First-principles data

Ir<sub>2</sub>As<sub>2</sub>TeSe in P2<sub>1</sub>
functional: vdW-DF2
mixing energy relative to IrAsTe and IrAsSe in the P213 structure: 20.07 meV atom⁻¹